Cu₂SSe₃SiZn [Cm, No. 8]
functional: HSE06
theoretical direct gap Eg^dir: 1.78 eV
density: 4.92 g/cc
decomposition energy (negative if stable): 10 meV atom⁻¹